{"formula": "B2 cobalt monosilicide", "case": "biaxially strained by -0.75% in the (001) plane", "xc": "PBEsol+DMFT", "long-time d-shell moment in the paramagnet (maximum over sites) [μB]": 0.249, "maximum instantaneous local moment of a d shell [μB]": 1.312, "mass enhancement m*/m": 1.432}
{"formula": "CdRuPdIn", "sg": "F-43m", "xc": "PBEsol+DMFT", "long-time d-shell moment in the paramagnet (maximum over sites) [μB]": 0.191, "maximum instantaneous local moment of a d shell [μB]": 1.449, "mass enhancement m*/m": 1.301}